DFT results

Formula; Space group; Method; Result
orthorhombic CaLuCuSe2S; Cmcm, #63; r2SCAN; "electron density of states mass 0.66 m_e; effective density of conduction states at 300 K 1.4e+19 per cm³; distance to the next conduction band 0.44 eV; hole mass 0.95 m_e; hole density of states mass 1.3 m_e; effective density of valence states at 300 K 3.5e+19 per cm³"
monoclinic rubidium yttrium plutonium telluride (Rb2YPuTe4); P2/m, #10; r2SCAN+rVV10; "electron density of states mass 13 m_e; effective density of conduction states at 300 K 1.1e+21 per cm³; distance to the next conduction band of its spin 0.03 eV; hole mass 0.70 m_e; hole density of states mass 0.93 m_e; effective density of valence states at 300 K 2.2e+19 per cm³"
Gd5Y3O12; I212121; r2SCAN; "electron density of states mass 0.46 m_e; effective density of conduction states at 300 K 7.8e+18 per cm³; distance to the next conduction band of its spin 0.47 eV; distance to the conduction bottom of the other spin 0.04 eV; hole mass 7.2 m_e; hole density of states mass 7.3 m_e"
Li4YTaO6; C2; r2SCAN; "electron density of states mass 1.9 m_e; effective density of conduction states at 300 K 6.5e+19 per cm³; distance to the next conduction band 0.36 eV; hole mass 2.9 m_e; hole density of states mass 6.6 m_e; effective density of valence states at 300 K 4.3e+20 per cm³"
tetragonal potassium copper iron sulfide (KCuFeS2); I-4m2, #119; r2SCAN; "electron density of states mass 0.99 m_e; effective density of conduction states at 300 K 2.5e+19 per cm³; distance to the next conduction band of its spin 0.27 eV; hole mass 5.0 m_e; hole density of states mass 5.6 m_e; effective density of valence states at 300 K 3.3e+20 per cm³"
Cu3Ni(OH)6Br2; R-3m; r2SCAN+U; "electron density of states mass 11 m_e; effective density of conduction states at 300 K 9.5e+20 per cm³; distance to the next conduction band of its spin 0.16 eV; hole mass 4.8 m_e; hole density of states mass 8.0 m_e; effective density of valence states at 300 K 5.7e+20 per cm³"
monoclinic K2IrTe3O12; C2/m, #12; r2SCAN; "electron density of states mass 14 m_e; effective density of conduction states at 300 K 1.3e+21 per cm³; distance to the next conduction band of its spin 0.66 eV; hole mass 3.1 m_e; hole density of states mass 4.2 m_e; effective density of valence states at 300 K 2.1e+20 per cm³"
monoclinic mercury aluminum oxide (HgAl4O7); C2/c, #15; r2SCAN; "electron density of states mass 0.49 m_e; effective density of conduction states at 300 K 8.6e+18 per cm³; distance to the next conduction band 1.48 eV; hole mass 2.3 m_e; hole density of states mass 8.6 m_e; effective density of valence states at 300 K 6.3e+20 per cm³"
orthorhombic Ba3Y2H2O5; Imm2, #44; r2SCAN; "electron density of states mass 4.4 m_e; effective density of conduction states at 300 K 2.3e+20 per cm³; distance to the next conduction band 0.00 eV; hole mass 2.1 m_e; hole density of states mass 3.7 m_e; effective density of valence states at 300 K 1.8e+20 per cm³"
rhombohedral gadolinium bismuth tin oxide (Gd3BiSn4O14); R-3m, #166; r2SCAN; "electron density of states mass 0.41 m_e; effective density of conduction states at 300 K 6.5e+18 per cm³; distance to the next conduction band of its spin 0.64 eV; distance to the conduction bottom of the other spin 0.03 eV; hole mass 2.5 m_e; hole density of states mass 4.3 m_e"
Rb2H(BH4); Imm2; r2SCAN; "electron density of states mass 3.3 m_e; effective density of conduction states at 300 K 1.5e+20 per cm³; distance to the next conduction band 0.35 eV; hole mass 6.0 m_e; hole density of states mass 13 m_e; effective density of valence states at 300 K 1.1e+21 per cm³"
monoclinic potassium calcium thorium sulfide (K2CaThS4); P2/m, #10; r2SCAN+rVV10; "electron density of states mass 1.0 m_e; effective density of conduction states at 300 K 2.6e+19 per cm³; distance to the next conduction band 0.93 eV; hole mass 1.8 m_e; hole density of states mass 2.3 m_e; effective density of valence states at 300 K 8.8e+19 per cm³"
RbAuGeSe3; C2/m; r2SCAN+rVV10; "electron density of states mass 0.57 m_e; effective density of conduction states at 300 K 1.1e+19 per cm³; distance to the next conduction band 0.37 eV; hole mass 1.0 m_e; hole density of states mass 1.6 m_e; effective density of valence states at 300 K 4.9e+19 per cm³"
MgFeSi4O10; P4/ncc; r2SCAN+U; "electron density of states mass 11 m_e; effective density of conduction states at 300 K 9.5e+20 per cm³; distance to the next conduction band of its spin 0.00 eV; distance to the conduction bottom of the other spin 0.05 eV; hole density of states mass 18 m_e; effective density of valence states at 300 K 1.9e+21 per cm³"
TlAg5F6; C2/m; r2SCAN; "electron density of states mass 0.52 m_e; effective density of conduction states at 300 K 9.4e+18 per cm³; distance to the next conduction band 2.37 eV; hole mass 2.1 m_e; hole density of states mass 7.1 m_e; effective density of valence states at 300 K 4.7e+20 per cm³"
rhombohedral sodium strontium tantalum sulfide (NaSr3TaS6); R-3c, #167; r2SCAN; "electron density of states mass 1.4 m_e; effective density of conduction states at 300 K 4.3e+19 per cm³; distance to the next conduction band 0.00 eV; hole mass 2.8 m_e; hole density of states mass 7.1 m_e; effective density of valence states at 300 K 4.7e+20 per cm³"
Ba8Sb4OF2; I4/mmm; r2SCAN+rVV10; "electron density of states mass 0.92 m_e; effective density of conduction states at 300 K 2.2e+19 per cm³; distance to the next conduction band 0.26 eV; hole mass 0.43 m_e; hole density of states mass 1.0 m_e; effective density of valence states at 300 K 2.5e+19 per cm³"
tetragonal Hf-Fe-Ni-Bi compound Hf2FeNiBi2; I-42d, #122; r2SCAN; "electron density of states mass 1.3 m_e; effective density of conduction states at 300 K 3.9e+19 per cm³; distance to the next conduction band 0.00 eV; hole mass 1.9 m_e; hole density of states mass 6.9 m_e; effective density of valence states at 300 K 4.6e+20 per cm³"
rhombohedral calcium silver ruthenium oxide (Ca2AgRuO6); R3, #146; r2SCAN; "electron density of states mass 3.5 m_e; effective density of conduction states at 300 K 1.6e+20 per cm³; distance to the next conduction band of its spin 0.16 eV; distance to the conduction bottom of the other spin 0.79 eV; hole mass 3.5 m_e; hole density of states mass 6.9 m_e"
monoclinic C10H11CrNO2; P2_1/m, #11; r2SCAN+rVV10; "electron density of states mass 3.9 m_e; effective density of conduction states at 300 K 2e+20 per cm³; distance to the next conduction band 0.00 eV; hole density of states mass 25 m_e; effective density of valence states at 300 K 3.1e+21 per cm³; distance to the next valence band 0.00 eV"
monoclinic C4H4KN3O5; P2_1/c, #14; r2SCAN+rVV10; "electron density of states mass 5.8 m_e; effective density of conduction states at 300 K 3.5e+20 per cm³; distance to the next conduction band 0.00 eV; hole mass 16 m_e; hole density of states mass 18 m_e; effective density of valence states at 300 K 1.8e+21 per cm³"
CsLuMnSe3; Cmcm; r2SCAN+rVV10; "electron density of states mass 5.4 m_e; effective density of conduction states at 300 K 3.2e+20 per cm³; distance to the next conduction band of its spin 0.00 eV; hole mass 3.7 m_e; hole density of states mass 6.2 m_e; effective density of valence states at 300 K 3.9e+20 per cm³"
LaBiO3; P21/c; r2SCAN; "electron density of states mass 0.76 m_e; effective density of conduction states at 300 K 1.7e+19 per cm³; distance to the next conduction band 1.06 eV; hole mass 3.0 m_e; hole density of states mass 4.3 m_e; effective density of valence states at 300 K 2.2e+20 per cm³"
Na2Tl2MnO6; C2/m; r2SCAN; "electron density of states mass 0.49 m_e; effective density of conduction states at 300 K 8.7e+18 per cm³; distance to the next conduction band of its spin 0.78 eV; hole mass 6.9 m_e; hole density of states mass 6.7 m_e; effective density of valence states at 300 K 4.4e+20 per cm³"
triclinic sodium palladium chromium oxide (Na2PdCr2O8); P-1, #2; r2SCAN; "electron density of states mass 2.8 m_e; effective density of conduction states at 300 K 1.2e+20 per cm³; distance to the next conduction band 0.68 eV; hole mass 4.3 m_e; hole density of states mass 11 m_e; effective density of valence states at 300 K 8.6e+20 per cm³"
orthorhombic CaLaCuSe2S; Cmcm, #63; r2SCAN; "electron density of states mass 0.93 m_e; effective density of conduction states at 300 K 2.3e+19 per cm³; distance to the next conduction band 0.25 eV; hole mass 1.8 m_e; hole density of states mass 2.1 m_e; effective density of valence states at 300 K 7.4e+19 per cm³"
triclinic C17H12BrFN2O2; P-1, #2; r2SCAN+rVV10; "electron density of states mass 3.7 m_e; effective density of conduction states at 300 K 1.8e+20 per cm³; distance to the next conduction band 0.03 eV; hole mass 3.2 m_e; hole density of states mass 3.8 m_e; effective density of valence states at 300 K 1.9e+20 per cm³"
rhombohedral lead magnesium selenide (Pb4MgSe5); R-3m, #166; r2SCAN+rVV10; "electron density of states mass 0.72 m_e; effective density of conduction states at 300 K 1.5e+19 per cm³; distance to the next conduction band 1.09 eV; hole mass 0.18 m_e; hole density of states mass 0.17 m_e; effective density of valence states at 300 K 1.7e+18 per cm³"
monoclinic YTiO3Br; C2/m, #12; r2SCAN; "electron density of states mass 9.1 m_e; effective density of conduction states at 300 K 6.9e+20 per cm³; distance to the next conduction band 0.26 eV; hole mass 2.2 m_e; hole density of states mass 4.7 m_e; effective density of valence states at 300 K 2.5e+20 per cm³"
trigonal europium fluoride (EuF3); P-3m1, #164; r2SCAN; "electron density of states mass 5.6 m_e; effective density of conduction states at 300 K 3.4e+20 per cm³; distance to the conduction bottom of the other spin 3.87 eV; hole mass 8.4 m_e; hole density of states mass 14 m_e; effective density of valence states at 300 K 1.3e+21 per cm³"
orthorhombic cesium sodium silver iodide (CsNaAg2I4); I222, #23; r2SCAN+rVV10; "electron density of states mass 0.63 m_e; effective density of conduction states at 300 K 1.3e+19 per cm³; distance to the next conduction band 1.16 eV; hole mass 0.71 m_e; hole density of states mass 0.73 m_e; effective density of valence states at 300 K 1.6e+19 per cm³"
K3ScP2; Ibam; r2SCAN+rVV10; "electron density of states mass 0.63 m_e; effective density of conduction states at 300 K 1.2e+19 per cm³; distance to the next conduction band 0.39 eV; hole mass 1.2 m_e; hole density of states mass 1.9 m_e; effective density of valence states at 300 K 6.7e+19 per cm³"